Simulation summary

At the DFT (r2SCAN) level, Ca2HgTh3N4 (calcium mercury thorium nitride) in #166 shows a magnetization M of 0.00 μB/atom.

According to DFT (r2SCAN), NaHf4Tc3Pd2 in P4/mmm has a magnetization M of 0.00 μB/atom.

At the DFT (r2SCAN) level, K2ZnS2 (potassium zinc sulfide) in #72 shows a magnetization M of 0.00 μB/atom.

According to DFT (r2SCAN), MgNi3C (magnesium nickel carbide) in #221 (remark: the magnetic order is undecided) has a magnetization M of 0.11 μB/atom.

At the DFT (r2SCAN) level, RaPdAs in P213 shows a magnetization M of 0.00 μB/atom.

According to DFT (r2SCAN), trirutile MgSb2O6 has a magnetization M of 0.00 μB/atom.

At the r2SCAN+rVV10 level, Tl2Zn3Se2S2 in P-4m2 shows a magnetization M of 0.00 μB/atom.

According to DFT (r2SCAN), Sr8Ti7GeO24 in #148 has a magnetization M of 0.00 μB/atom.

According to r2SCAN+rVV10, intermetallic Pt2TiSn in #225 has a magnetization M of 0.00 μB/atom.

At the hybrid DFT (HSE06) level, RbSnTeCl in Pmn21 shows a magnetization M of 0.00 μB/atom.

According to DFT (r2SCAN), Nd2O2Se in #164 (remark: 4f moments left out) has a magnetization M of 0.00 μB/atom.

According to DFT (r2SCAN), Na3InV2O8 (sodium indium vanadium oxide) in #12 has a magnetization M of 0.00 μB/atom.